elementary step Ir(hfac)(CO)₂* → Ir(CF₃C(O)CC(CF₃)O)(CO)₂* + H* on O-precovered Ir(111) (5.0 O/nm²), 1.61 nm² cell, hfac: hexafluoroacetylacetonate by optB88-vdW//rev-vdW-DF2 (remark: the same calculation in rev-vdW-DF2 missed its lab check on clean surfaces' barriers; the barrier may be far too high, as the path may not begin at the reactant's lowest pose) → activation barrier from the adsorbed reactant 1.47 eV, energy of the transition state relative to the gas-phase reactant -1.03 eV, energy of the transition state less that on the clean surface, both relative to the gas 0.63 eV
surface reaction HCOOH(ads) → HCOO(ads) + H(ads) on Rh(111) precovered with 1.9 ethylcyclopentadienyl groups per nm², simulation cell of 1.57 nm² in the surface plane by r2SCAN+rVV10//rev-vdW-DF2 (remark: the same calculation in rev-vdW-DF2 missed its lab check on clean surfaces' barriers; the slab's lower magnetic state isn't used) → activation barrier from the adsorbed reactant 0.14 eV, reverse activation barrier from the separately adsorbed products 1.02 eV